DFT results

1. Ba4CaZr5O15 [P4/mmm]: r²SCAN with spin–orbit coupling r2SCAN gap with SOC 3.68 eV
2. C10H12N2 [P21/c]: r²SCAN with spin–orbit coupling r2SCAN gap with SOC 4.25 eV